DFT results

Formula  Symmetry  Case  Functional  Remark  Result
Ta2NbCN2  Imm2  ε_biax = -2% in the (001) plane  GGA-PBE  -  near-Fermi-level density of states (DOS, window half-width ≈ 0.4 eV) 0.237 states/eV per atom; strain energy E_s 18.04 meV atom⁻¹; mean in-plane stress σ_∥ (positive = tensile) -12.41 GPa
B2NSb  Amm2  on the lattice of B2NAs  r²SCAN+D3(BJ)  -  near-Fermi-level density of states (DOS, window half-width ≈ 0.4 eV) 0.174 states/eV per atom
Co3TlN  Pm-3m  spins ferromagnetic  vdW-DF  -  near-Fermi-level density of states (DOS, window half-width ≈ 0.4 eV) 0.945 states/eV per atom; degree of spin polarisation around E_F -49.64 %; largest on-site spin moment 0.989 μB
WTiO4 (tungsten titanium oxide)  Pmmm  under biaxial strain of +3% in the (100) plane, other dimensions fixed  vdW-DF2  -  near-Fermi-level density of states (DOS, window half-width ≈ 0.4 eV) 0.544 states/eV per atom; strain energy E_s 29.89 meV atom⁻¹; mean in-plane stress σ_∥ (positive = tensile) 12.74 GPa
Ba3HfPb2O9  P4/mmm  -  GGA-PBE  doubtful  near-Fermi-level density of states (DOS, window half-width ≈ 0.4 eV) 0.071 states/eV per atom
Ni  I4/mmm  -  GGA-PBE  doubtful  near-Fermi-level density of states (DOS, window half-width ≈ 0.4 eV) 2.147 states/eV per atom
AgHgS  Cmcm  -  GGA-PBEsol  doubtful  near-Fermi-level density of states (DOS, window half-width ≈ 0.4 eV) 0.155 states/eV per atom
W3TaGeSi7  Cm  -  r²SCAN  -  near-Fermi-level density of states (DOS, window half-width ≈ 0.4 eV) 0.198 states/eV per atom
Ta3Mo2CrN6  C2/m  -1.5% biaxial strain in the (001) plane  GGA-PBEsol  -  near-Fermi-level density of states (DOS, window half-width ≈ 0.4 eV) 0.376 states/eV per atom
Ti3Ta3Al2C4 (titanium tantalum aluminum carbide)  P3m1  under biaxial strain of +1% in the (10-10) plane, other dimensions fixed  GGA-PBE  -  near-Fermi-level density of states (DOS, window half-width ≈ 0.4 eV) 0.327 states/eV per atom; strain energy E_s 3.188 meV atom⁻¹; mean in-plane stress σ_∥ (positive = tensile) 4.416 GPa
Cd2SeTe  Cm  -  r²SCAN  -  near-Fermi-level density of states (DOS, window half-width ≈ 0.4 eV) 0.181 states/eV per atom
FeNiSn2  P6/mmm  at 12 GPa  PW91  -  near-Fermi-level density of states (DOS, window half-width ≈ 0.4 eV) 0.674 states/eV per atom; degree of spin polarisation around E_F -21.01 %; largest on-site spin moment 1.723 μB